First-principles data

## MoSi2(110)/w-AlN(0001)/MoSi2(110) heterostructure under short-circuit boundary conditions, 8 cation planes thick, tetragonal MoSi2 strained to fit the film, abrupt single-domain model, polarized from bottom to top, with one N vacancy in the outermost layer at the top interface, one per 75 Å², neutral cell, planes counted from the interface that the polarization points away from
r2SCAN+rVV10 results
remark: not checked against measurements; an electrode reconstructed
band shift due to the defect at cation plane 7, relative to E_F: 0.13 eV
band shift due to the defect at cation plane 8, relative to E_F: 0.04 eV